DFT results

With DFT (r2SCAN), we obtain for CoNiSi₄ (P4/nmm) (remark: doubtful: it includes the strain energy of another functional's geometry) a formation energy of -0.41 eV/atom.
With DFT-PBEsol, we obtain for substitutional Sb on the Cd site (site 1 of 4) in Cd₆SSe₅ (R3) (1 in 12) (remark: doubtful) a net spin magnetization integrated over the cell of 0.481 μ_B and a maximum atom-resolved spin moment of 0.101 μ_B.
With DFT-PBEsol, we obtain for the indium monoantimonide-I(110) surface (11.5 Å film) a ⟨dNN⟩ of 2.803 Å, a vertical distance between the film's topmost and bottommost nuclei of 9.758 Å and a min. internuclear distance of 2.785 Å.
Calculations on the rock-salt titanium(III) nitride(110) surface (Fm-3m) (5.9 Å film) with DFT (LDA) yield a density of states within about 0.2 eV of the Fermi energy of 0.474 states/eV per atom.
With mBJ, we obtain for Al6PSb3As2 (Pm) an electron effective mass m* of 0.24 mₑ.
With DFT-PBE, we obtain for stannite-type copper cadmium tin sulphide a mass density of 4.628 g/cm^3, a ⟨dNN⟩ of 2.377 Å and an average nearest-neighbor distance around Cd (CN = 4) of 2.567 Å. In the lab, it shows a density of 4.77 g/cm³ (tetragonal, X-ray density).
Calculations on BiSb₃SeTe₅ (P1) with PBE+D3(BJ) yield an a-axis lattice constant of 4.261 Å, a b of 4.261 Å, a lattice parameter c of 19.89 Å, a mass density of 6.909 g/cm^3, a ⟨dNN⟩ of 3.021 Å and an average nearest-neighbor distance around Se (CN = 6) of 3.006 Å.
Calculations on the FeNiB₂(010) surface (P2₁/m) (10.6 Å film) with rev-vdW-DF2 yield an electron work function of 5.57 eV.
Calculations on a free-standing 2D crystal of 4H-stannic sulfide (2 layers) with PBE+D3(BJ) yield a calculated direct band gap of 1.688 eV. Experiment gives bulk SnS2 (CdI2 type, P-3m1) a smallest direct gap of 2.88 eV (single crystal, forbidden direct transitions, optical absorption).
Calculations on the rock-salt niobium(IV) carbide(001) surface (Fm-3m) (13.4 Å film) with DFT-PBEsol (remark: doubtful: it includes the strain energy of another functional's geometry) yield a surface formation energy of 1.68 J m⁻². In the lab, NbC (Fm-3m) shows a mean surface energy of 2.35 J/m².
With HSE06@PBE, we obtain for substitutional C on the N site (site 2 of 6) in GaAl₅N₆ (Cm) (1 in 18) a calculated largest energy gap near the Fermi level of 2.917 eV, a calculated E_gap (HOMO-LUMO) of 1.230 eV, a net spin magnetization integrated over the cell of 1 μ_B and a maximum atom-resolved spin moment of 0.179 μ_B.
Calculations on Al₃As₂PO₁₂ (C2) with MACE-MPA-0+D3(BJ) (machine-learned potential) yield a formation energy of -2.39 eV/atom.
With DFT (r2SCAN), we obtain for Hf₂ZrCN₂ (I4mm) an average volume per atom of 12.0 Å^3/atom.
With DFT-PBEsol, we obtain for the 3C-carborundum(110) surface (10.8 Å film, hydrogen-capped) a calculated energy gap of 1.69 eV. In the lab, bulk SiC (3C, F-43m) shows a band gap of 2.36 eV (298 K).
With DFT-PBEsol, we obtain for In substituting for Re in MoReS2Te2 (Imm2) (1 in 4) a substitution energy of 1.51 eV.
Calculations on Si₂GeO₆ (C222) with DFT (r2SCAN) yield an average volume per atom of 14.5 Å^3/atom.